First-principles data

formula; system; method; remark; shortest Ir-Ir internuclear distance in the cluster [angstrom]; shortest adsorbate–Te(surface) distance [angstrom]; Σq_Bader over the cluster atoms [e]; net Hirshfeld spin moment of the cluster [Bohr magnetons]; adhesion energy from a single-point free-cluster reference at the supported geometry (positive if bound) [eV]
Ir_3 cluster on monolayer MoTe2; lowest-energy flat-lying configuration; r²SCAN+rVV10; the flat form isn't level; 2.41; 2.49; -0.98; 1.2; 5.38